When ScTi2N in Cmmm is calculated with r²SCAN, the mean net atomic charge of Sc from Bader analysis is 1.31 e, the mean net atomic charge of Ti from Bader analysis is 0.34 e and the mean net atomic charge of N from Bader analysis is -2.00 e.
We ran r²SCAN on Fe6AlSi in Cmmm and found that its mean net atomic charge of Fe from Bader analysis is -0.18 e, its mean net atomic charge of Al from Bader analysis is 1.45 e and its mean net atomic charge of Si from Bader analysis is -0.37 e.
When Sr2Pt6SnSi in C2/m is calculated with r²SCAN, the mean net atomic charge of Sr from Bader analysis is 1.49 e, the mean net atomic charge of Pt from Bader analysis is -0.85 e, the mean net atomic charge of Sn from Bader analysis is 0.69 e and the mean net atomic charge of Si from Bader analysis is 1.42 e.
When WCrCo2 in P4/mmm is calculated with r²SCAN, the mean net atomic charge of W from Bader analysis is 0.40 e, the mean net atomic charge of Cr from Bader analysis is 0.60 e and the mean net atomic charge of Co from Bader analysis is -0.50 e.
We ran r²SCAN on MgCdIn4S8 in R3m and found that its mean net atomic charge of Mg from Bader analysis is 1.70 e, its mean net atomic charge of Cd from Bader analysis is 0.96 e, its mean net atomic charge of In from Bader analysis is 1.45 e and its mean net atomic charge of S from Bader analysis is -1.06 e.
We ran r²SCAN on Ba2Ag3Zn in Fmmm and found that its mean net atomic charge of Ba from Bader analysis is 1.24 e, its mean net atomic charge of Ag from Bader analysis is -0.72 e and its mean net atomic charge of Zn from Bader analysis is -0.32 e.
We ran r²SCAN on ScIrAu2 in P4/mmm and found that its mean net atomic charge of Sc from Bader analysis is 1.70 e, its mean net atomic charge of Ir from Bader analysis is -0.68 e and its mean net atomic charge of Au from Bader analysis is -0.51 e.
When Y2Fe2Co15 in R-3m is calculated with r²SCAN, the mean net atomic charge of Y from Bader analysis is 1.70 e, the mean net atomic charge of Fe from Bader analysis is 0.27 e and the mean net atomic charge of Co from Bader analysis is -0.26 e.
When Tb3Rh4Ge13 in Pm-3n is calculated with r²SCAN, the mean net atomic charge of Tb from Bader analysis is 1.61 e, the mean net atomic charge of Rh from Bader analysis is -0.84 e and the mean net atomic charge of Ge from Bader analysis is -0.11 e.
We ran r²SCAN on Zr4IrAu in P4/mmm and found that its mean net atomic charge of Zr from Bader analysis is 0.86 e, its mean net atomic charge of Ir from Bader analysis is -1.96 e and its mean net atomic charge of Au from Bader analysis is -1.49 e.
We ran r²SCAN on FrBi4F13 in I-4 and found that its mean net atomic charge of Fr from Bader analysis is 0.96 e, its mean net atomic charge of Bi from Bader analysis is 2.26 e and its mean net atomic charge of F from Bader analysis is -0.77 e.
We ran r2SCAN+U on Tl3SrNi2F9 in P-3m1 and found that its mean net atomic charge of Tl from Bader analysis is 0.87 e, its mean net atomic charge of Sr from Bader analysis is 1.70 e, its mean net atomic charge of Ni from Bader analysis is 1.49 e and its mean net atomic charge of F from Bader analysis is -0.81 e.
We ran r²SCAN on Gd11Ni4In9 in Cmmm and found that its mean net atomic charge of Gd from Bader analysis is 1.27 e, its mean net atomic charge of Ni from Bader analysis is -1.23 e and its mean net atomic charge of In from Bader analysis is -1.00 e.
When Ba2NiOsO6 in Fm-3m is calculated with r2SCAN+U, the mean net atomic charge of Ba from Bader analysis is 1.60 e, the mean net atomic charge of Ni from Bader analysis is 1.41 e, the mean net atomic charge of Os from Bader analysis is 2.48 e and the mean net atomic charge of O from Bader analysis is -1.18 e.
We ran r2SCAN+rVV10 on CsRbZn2As2 in P-3m1 and found that its mean net atomic charge of Cs from Bader analysis is 0.72 e, its mean net atomic charge of Rb from Bader analysis is 0.74 e, its mean net atomic charge of Zn from Bader analysis is 0.37 e and its mean net atomic charge of As from Bader analysis is -1.10 e.
We ran r²SCAN on YbPd5Al2 in I4/mmm and found that its mean net atomic charge of Yb from Bader analysis is 1.51 e, its mean net atomic charge of Pd from Bader analysis is -1.09 e and its mean net atomic charge of Al from Bader analysis is 1.97 e.